Computed values

We ran r2SCAN meta-GGA on interstitial C at the Σ7 (321)[-111] symmetric tilt grain boundary in CsCl-type NiAl (one impurity atom per 0.92 nm²) (remark: not checked against measurements) and found that its segregation energy of the most favorable segregation site, with respect to an interstitial site in bulk NiAl (negative for binding) is -1.83 eV. When interstitial H at the coincidence interface of NiAl(110) with Si-terminated 3C-SiC(111) (one solute atom per 1.16 nm², matched at 10:14 surface cells, rotated by 10.9°, SiC strained by 1.4% and -0.6%) is calculated with RPBE (remark: not checked against measurements; an idealized interface, with no sites tried inside the SiC), the segregation energy of the most favorable segregation site, with respect to an interstitial site in bulk NiAl (negative for binding) is -0.57 eV.